Computed values

## Pt(CH2CHCH2)2 adsorbed on Si-terminated PtSi(011) (axes b < a < c) precovered with 3.8 CH3 per nm², in-plane cell area 1.58 nm²
rev-vdW-DF2 results
remark: the layer rearranges into a higher form than its reference, and a lower one may exist
net atoms-in-molecules (AIM) charge of the adsorbate: -1.43 e
adsorption-induced work function shift Δφ: -0.42 eV
upper end of the adsorbate's harmonic vibrational spectrum: 3115 1/cm

## the reaction Si2H6* → 2 SiH3* on Si-terminated tetragonal MoSi2(112) precovered with 3.6 (Cp) per nm², 1.65 nm² cell
rev-vdW-DF2 results
remark: this method missed its lab check on clean surfaces' barriers; the barrier may be too high, as the path starts above the reactants' lowest state; the layer rearranges into a higher form than its reference, and a lower one may exist; the search may have missed a lower arrangement of the layer; the clean surface's cell may differ in width
change in apparent activation energy relative to the clean surface, both measured from the gas phase: 1.11 eV

## Sb_4 cluster on α-cristobalite SiO<sub>2</sub>(101) (2.4 OSiMe3/nm², 2.4 OH/nm²), without surface reaction
rev-vdW-DF2 results
remark: the same calculation in r2SCAN+rVV10 missed its lab check; may include a change of the surface itself; the flat form isn't level
energy change on going from the flat-lying to the heaped or upright form: -1.81 eV

## reaction of the SiGe oxide model cluster Si(OH)<sub>3</sub>-OGe(OH)<sub>3</sub> with H<sub>3</sub>PO<sub>4</sub> and H<sub>3</sub>O⁺ in water that breaks the Si–O bond, associative mechanism, 3 additional explicit waters, preformed etchant complex at 1 mol/L
PBE0-D3(BJ)/SMD//B3LYP-D4 results
remark: this method missed its lab check; in ωB97M-V/SMD it lies below a neighboring minimum, so is no barrier from that side
relative Gibbs energy of TS1 (Si-O formation, 25 °C, separated reactants taken as zero): 47.5 kJ mol⁻¹
Gibbs energy ΔG of the Si–O bond-breaking transition state TS3 at 25 °C referenced to infinitely separated reactants: 57.0 kJ mol⁻¹

## amorphous SrTiO3, reaction Ti-O + HF → Ti-F + H-O of one molecule with one Ti-O bond, at one 1.84 Å bond picked for a low product, with the attacked Ti bonded to 5 O, and the leaving O to 1 Ti and 4 Sr at angles of 89°, 95°, 105° and 159° to the bond
r²SCAN+rVV10 results
remark: a learned potential made the glass; other bonds change too; the molecule falls apart with no barrier; the attacked bond doesn't fully break
ΔZPE of reaction (vs. free molecule + bare glass): 0.10 eV

## Si2N2O in Cmc21, Al on Si's site next to O on N's site, in its lowest form at each charge
DFT-HSE06 results
remark: not checked against measurements
formation energy change ΔE<sub>form</sub> of the defect in charge state 0 for a -1.5% hydrostatic change in cell volume: 38 meV
formation energy change ΔE<sub>form</sub> of the defect in charge state 0 for a +1.5% hydrostatic change in cell volume: -45 meV
formation enthalpy change of the defect in charge state 0 with -2% equibiaxial strain in the (001) plane: 86 meV
formation enthalpy change of the defect in charge state 0 with +2% equibiaxial strain in the (001) plane: -143 meV
change in defect formation energy at -1% strain under uniaxial stress along [100], charge state 0: 38 meV
change in defect formation energy at +1% strain under uniaxial stress along [100], charge state 0: -42 meV

## Hf<sub>0.5</sub>Zr<sub>0.5</sub>O<sub>2</sub> (polar orthorhombic, No. 29) doped with La on 12.5% of cation sites and F on 6.25% of anion sites, relaxed lattice parameters and positions (zero stress), one Hf<sub>14</sub>Zr<sub>14</sub>La<sub>4</sub>O<sub>60</sub>F<sub>4</sub> SQS, no configurational averaging
r²SCAN+rVV10 results
average Born effective charge of La: 4.30 e
average Born effective charge of Hf: 5.18 e
average Born effective charge of Zr: 5.28 e
average Born effective charge of O: -2.62 e
average Born effective charge of F: -1.58 e

## amorphous InGaZnO4 (cooled at 3 K/ps), O atom (neighbours Ga at 1.85 Å (which has 4 O), In at 2.02 Å (5 O), In at 2.13 Å (5 O)), defect-free, quenched sample 8, 1 eV broadening, energy scale calibrated to ZnO's measured peak
LAK with a full core hole on r²SCAN geometries results
remark: such values missed their lab check; a learned potential made the glass
O K-edge onset energy (σ = 0.25 Mb): 531.79 eV
center of gravity of the O K-edge absorption from 528 to 548 eV: 538.61 eV
energy of the 1st of 3 peaks in the oxygen K-edge X-ray absorption spectrum: 533.5 eV
energy position of oxygen K-edge XANES peak 2 of 3: 538.4 eV
position of the 3rd of 3 oxygen K-edge X-ray absorption peaks: 543.7 eV

## diamond-cubic germanium in Fd-3m, No. 227, (S<sub>Ge</sub> + O<sub>i</sub>) complex, at the measured lattice, charge +1, spin 1/2, about C1 symmetry, nucleus: S with 3 Ge at 2.34 to 2.47 Å, part of the defect, 2.88 Å from the atom with the most spin
DD-PBE0 on HSE06 geometries results
³³S nuclear quadrupole coupling constant: 13.5 MHz
atomic spin population (Voronoi partitioning): 0.072 electrons

## hydrogen-covered AlN(0001), reaction H2O(g) + H* → OH* + H2(g) (exchange with a surface group; the molecule's H atom bonds to the surface group's H atom, and the rest of the molecule stays on the surface) at a surface Al atom, H coverage of 3/4 monolayer, surface supercell of 1.00 nm²
r²SCAN+rVV10 results
remark: not checked against measurements
adsorption energy of the reactant before it reacts (negative values mean binding): -2.21 eV
reaction energy from separated reactants to separated products: -1.79 eV
reaction energy excluding product desorption (separated reactants to adsorbed products): -1.85 eV
desorption energy of the gaseous product: 0.06 eV

## slab model of the monoclinic ZrO<sub>2</sub> (001) surface (P21/c, free-standing, 6 cation layers), (2×1) surface supercell, unpassivated, 1 Ca_Zr + 1 V_O per 54 Å², dopants in the top cation layer
one-shot HSE06 on r²SCAN+rVV10 orbitals and geometries results
remark: not checked against measurements; the k-mesh can miss a band edge
ionization energy of the surface near the dopants: 7.29 eV
ionization energy I of the face farther from the dopants: 8.75 eV
electron affinity (EA) at the face closest to the dopants: 2.05 eV
electron affinity of the far surface: 3.51 eV
computed bandgap (counting any surface states): 5.2 eV

## cubic diindium trioxide, Re<sub>In</sub>, charge state +4, at the In site coordinated by 6 O at 2.13–2.23 Å
DFT-r2SCAN results
remark: such values missed their lab check, which had only other elements
initial-state In 3d core-level binding-energy shift relative to the perfect crystal, averaged over 2 atoms 3.5 Å from the defect center (3rd highest value among 3 site types at that distance): 1.48 eV
initial-state chemical shift of the indium 3d binding energy with respect to the defect-free host, averaged over 2 atoms 3.5 Å from the defect centre (2nd of 3 environments at that distance in descending order of value): 1.54 eV
initial-state In 3d core-level binding energy shift relative to pristine bulk, averaged over 2 atoms at 3.5 Å from the defect center (highest value among 3 inequivalent site types at that distance): 1.62 eV
In 3d E<sub>B</sub>(defective) − E<sub>B</sub>(pristine) in the initial-state picture for an atom 3.9 Å from the defect centre: 1.35 eV

## diffusion of the pair of substitutional S and a vacancy on Al sites along the coincidence interface of Al3Sc(111) with N-terminated WC-type TaN(0001), matched at 1:4 surface cells, rotated by 0°, TaN strained by -1.6% and -1.6%
RPBE results
remark: the same calculation in r2SCAN missed its lab check; an idealized interface
defect segregation energy with respect to bulk Al<sub>3</sub>Sc (negative = bound): -1.14 eV

## a-InZnO (In:Zn = 2:1), Zn atom (bonded to 4 O; to 5 O without the defect; 2.35 Å from the defect) at an O vacancy (charge +2; the missing O was bonded to 4 In and 1 Zn; nearest metals In at 2.3 Å, In at 2.3 Å, Zn at 2.4 Å, In at 2.4 Å and In at 2.5 Å)
HSE06 on r²SCAN geometries results
remark: such values missed their lab check; a learned potential made the glass
zinc-67 quadrupolar coupling C_Q: 32.5 MHz

## hydrogen interstitial (H_i) in a-In-Sn-Zn-O with In:Sn:Zn = 3:1:2, q = +1, O–H group with O–Zn = 2.08, 2.09 Å, O–In = 2.17 Å, H···O = 1.67 Å to the next O
DFT-r2SCAN results
remark: a learned potential made the glass; this method's wavenumbers just missed their lab check
ν_O-H (harmonic): 2859 1/cm
oxygen–hydrogen bond length: 1.010 Å
H Bader charge: 0.62 e

## wurtzite GaN in P63mc, Li on Ga's site next to Si on Ga's site, charge 0, spin 1/2, about Cs symmetry, nucleus: Ga with 4 N at 1.93 to 1.96 Å, 1.94 Å from the atom with the most spin, mean of 2 alike
r²SCAN on HSE06 geometries results
nuclear quadrupole coupling constant (NQCC) of gallium-69: 14.5 MHz
atomic spin population (Voronoi partitioning): -0.007 electrons

## amorphous oxide with a metal composition of In:Ga:Zn = 1:1:2, Zn atom (bonded to 4 O; 2.24 Å from the defect) at an O vacancy (charge +2; the missing O was bonded to 4 Zn; nearest metals Zn at 1.9 Å, Zn at 2.2 Å, Zn at 2.4 Å, Zn at 2.7 Å and Zn at 2.9 Å)
HSE06 on r²SCAN geometries results
remark: such values missed their lab check; a learned potential made the glass
zinc-67 quadrupolar coupling C_Q: 28.4 MHz

## Cl diffusion along the Σ5 (210)[001] symmetric tilt grain boundary in fcc Cu
DFT-PBEsol results
remark: the same calculation in r2SCAN missed its lab check; may depend on the cell's width
Cl interstitial/interstitialcy migration energy, [1-20] direction: 0.90 eV

## zinc blende cadmium(II) telluride in F-43m, No. 216, Nb<sub>Cd</sub>, total spin moment of 1 μB in the +2 charge state and 2 μB in the +1 charge state
DD-r²SCAN results
offset ΔQ of the potential energy curve minima for charge states +2 and +1: 2.98 amu^½ Å
maximum displacement of any atom between the q = +2 and q = +1 geometries: 0.08 Å

## wurtzite AlN with 25% Mg and 25% Ge on the cation sublattice, 0 GPa, one Al<sub>24</sub>Mg<sub>12</sub>Ge<sub>12</sub>N<sub>48</sub> quasirandom supercell, spatially uniform +P to −P switching through P6_3/mmc
DFT-r2SCAN results
remark: the same calculation in r2SCAN+rVV10 missed its lab check; real films switch at far lower fields
intrinsic coercive field from max. dE/dP along the path, forward switching: 35.0 MV/cm
intrinsic coercive field from the maximum slope of the switching path, backward: 31.8 MV/cm

## CaMgSi<sub>2</sub>O<sub>6</sub> glass, reaction Si-O + HF → Si-F + H-O of one molecule with one Si-O bond, at a representative 1.67 Å Si–O bond, with the attacked Si coordinated by 4 O, and the leaving O by 2 Si and 1 Ca at 88° and 111° to that bond
r²SCAN+rVV10 results
remark: barely checked against measurements; a learned potential made the glass; other bonds change too; probably about 0.2 eV too low, to judge by coupled cluster on molecules; the search is unsure in glasses with a metal
energy of the transition state with respect to the separated reactants (free molecule and glass): 0.45 eV

## H interstitial in amorphous In-Y-O (In:Y = 5:1), mean over sites, Fermi level at the conduction band minimum, against ½H<sub>2</sub>
DD-PBE0 results
remark: a learned potential made the glass; not checked against measurements
E<sub>f</sub> (q = +1): -0.43 eV
ΔE<sub>f</sub> for q = -1, considering only hydridic H for q = -1: 0.80 eV

## phosphosilicate glass with one P to eight Si (modelled as Si32P4O74), reaction P-O + H2S → P-SH + H-O of one molecule with one P-O bond, at one 1.56 Å bond picked as typical, with the attacked P bonded to 4 O, and the leaving O to 1 P and 1 Si at an angle of 153° to the bond
PBE0-D3(BJ) on r²SCAN+rVV10 geometries results
remark: the glass is a bond-switching model; the highest of 2 saddles; a higher saddle may lie on the way
computed E<sub>LUMO</sub> − E<sub>HOMO</sub> at Γ for the TS cell: 7.08 eV

## CH<sub>3</sub>CH<sub>2</sub>I* dissociating into CH<sub>2</sub>CH<sub>2</sub>I* and H* on Mo (110) precovered with 1.1 methylbenzene per square nanometre, in-plane cell area 1.75 nm²
harmonic transition-state theory on optB88-vdW//rev-vdW-DF2 results
remark: the same calculation in rev-vdW-DF2 missed its lab check on clean surfaces' barriers; an adsorbed state may be short-lived; the path may rise further; only an estimate, as no saddle converged; further bonds break past the saddle
log10 of the reverse rate constant in s⁻¹ at 300 °C, per site at unit coverages: 12.6